1. a Si dangling bond (backed by three N) with added Cl near the interface of SiO2 on Si3N4, 6.8 Å into the amorphous Si3N4 from interface 1: HISS (remark: one site in one model; a metastable level in HSE06; the glass itself may hold the carrier; a lower structure may be missing; the same calculation in HSE06 missed its lab check) E(+1/0) − EV, with EV of amorphous Si3N4 0.60 eV